Simulation summary

r2SCAN gives FeNi2 in Cmcm a site moments (Fe) of 2.90 μB.
r2SCAN+rVV10 gives Sr2CdUS5 in Cmc21 a site moments (U) of 1.89 μB.
r2SCAN+rVV10 gives CsAgCmSe3 in No. 63 a site moments (Ag) of -0.11 μB and a site moments (Cm) of 6.65 μB.
r2SCAN+rVV10 gives K2LaUS4 in No. 10 a site moments (La) of 0.04 μB and a site moments (U) of 2.58 μB.
r2SCAN gives Zr2TaFe in No. 99 a site moments (Ta) of -0.24 μB and a site moments (Fe) of 1.78 μB.
r2SCAN gives Co5Al2GeB2 in P4/mbm a site moments (B) of -0.03 μB.
r2SCAN predicts that HfTiCoIn in No. 99 has a site moments (Hf) of 0.04 μB, a site moments (Ti) of 0.36 μB and a site moments (Co) of 1.64 μB.
r2SCAN predicts that HfZrCo2 in No. 225 has a site moments (Hf) of -0.20 μB, a site moments (Zr) of -0.20 μB and a site moments (Co) of 1.46 μB.
r2SCAN+U+rVV10 predicts that Cs2SrCrI6 in C2/m has a site moments (Cr) of 3.76 μB.
r2SCAN+U predicts that TlPbUBr6 in No. 163 has a site moments (U) of 2.79 μB.
r2SCAN predicts that Sc2Ni3Ru in P63/mmc has a site moments (Ni) of 0.16 μB and a site moments (Ru) of 0.11 μB.
r2SCAN predicts that FePt5 in No. 12 has a site moments (Fe) of 3.49 μB.